r2SCAN+rVV10 run on SrAs2 in P21/c finished: arsenic 4s occupation number per atom = 1.7, occupied As 4s band centre relative to the VBM = -10.69 eV, arsenic 4p occupation number per atom = 3.9, occupied As 4p band centre relative to the VBM = -2.76 eV